Simulation summary

- Mn3Ni20P6 [#225], (111) face: DFT (r2SCAN) E_vac − EF 4.9 eV
- pyrochlore Lu2Ti2O7: hybrid DFT (HSE06) calculated band gap 4.4 eV
- NbTe5 [#63]: r²SCAN+rVV10 modulus of rigidity 10 GPa, modulus of elasticity in tension 26 GPa
- Fe3GaSi2 [P6/mmm]: DFT (r2SCAN) elongation of the Wulff shape 1.15, Wulff shape flatness 1, dominant facet family's share of the equilibrium crystal shape (ECS) area 40 %, weighted surface energy γ̄ (Wulff shape) 1.957 J m⁻², E_form (5 nm NP) -0.001 eV per atom, Wulff shape sphericity Ψ 0.95